formula  symmetry  case  theory  longitudinal modulus, as AMSET was given it [GPa]
tetragonal Hg₂CdZnS₄  I4̄2m  -  strained cells' stresses (r²SCAN+rVV10)  90
AgPS  Pnma  -  strained cells' stresses (r²SCAN+rVV10)  87
orthorhombic Ga₄Se₃  Pnnm  temperature: 300, bands: hse06, carriers: holes, doping: 19  strained cells' stresses (r²SCAN+rVV10)  72
triclinic Bi₃W₂AsO₁₂  P1  -  strained cells' stresses (r²SCAN)  111
tetragonal Ba₃Sc₂O₆  I4/mmm  -  strained cells' stresses (r²SCAN)  167
MgSn2O3  Pnma  -  strained cells' stresses (r²SCAN)  98
monoclinic LaP₂  Cc  -  strained cells' stresses (r²SCAN)  128
orthorhombic Na₂SnS₃  Cmc2₁  -  strained cells' stresses (r²SCAN)  39
tetradymite-type Bi₂Te₂Se  -  -  strained cells' stresses (r²SCAN+D4)  50
rhombohedral Bi₂SnSe₄  R3̄m  -  strained cells' stresses (r²SCAN+rVV10)  67
monoclinic Ag₂In₂SeS₃  C2  -  strained cells' stresses (r²SCAN+rVV10)  76
orthorhombic ZnIn₂GeN₄  Pmn2₁  temperature: 600, bands: hse06, carriers: electrons, doping: 19  strained cells' stresses (r²SCAN)  254